Calculated properties

- AgSbI4 (P3m1): PBE+D3(BJ) ΔE<sub>f</sub> -0.40 eV atom⁻¹
- CuInLi<sub>2</sub> (Fm-3m, cubic): DFT-PBEsol bulk modulus B<sub>0</sub> 46 GPa